First-principles data

With LAK on r²SCAN geometries, we obtain for an H atom (neighbours Zn at 1.68 Å (which has 3 O), In at 1.98 Å (6 O); nearest O at 2.41 and 2.74 Å) at an O vacancy holding one H (charge 0; as H on metal; the missing O was bonded to 2 In, 1 Ga and 1 Zn; nearest metals In at 1.9 Å, In at 2.1 Å, Zn at 2.2 Å, Ga at 3.3 Å and Ga at 3.4 Å) in amorphous InGaZnO$_4$ (a-InGaZnO$_4$) (remark: not checked against measurements; a learned potential made the glass; it may ionize in a larger cell; this form is never the stable one in HSE06) a Fermi contact term of the ¹H hyperfine interaction of 12.5 MHz, a smallest-magnitude principal value of the ¹H hyperfine tensor of 11.9 MHz, a ¹H A-tensor principal value (middle by absolute value) of 12.0 MHz and a largest-magnitude eigenvalue of the ¹H hyperfine matrix of 13.7 MHz.